Calculated properties

a-InGaZnO4 cooled at a rate of 270 × 10¹² K/s, O atom (neighbours Zn at 2.00 Å (which has 4 O), Zn at 2.00 Å (4 O), In at 2.11 Å (4 O), In at 2.16 Å (5 O); 2.52 Å from the defect) at an O vacancy holding one H (charge +1; as H on metal; the missing O was bonded to 1 In, 1 Ga and 1 Zn; nearest metals Ga at 2.0 Å, In at 2.1 Å, Zn at 2.7 Å, In at 3.1 Å and Ga at 3.4 Å)
functional: r2SCAN
remark: not checked against measurements; a learned potential made the glass; without the cell's charged background, about 0.2 eV higher per unit of positive charge; with the core hole its sign may differ
initial-state O 1s binding-energy shift (relative to its element's mean in the defect-free film): 0.62 eV
initial-state O 1s binding-energy shift (relative to the same atom without the defect): 0.44 eV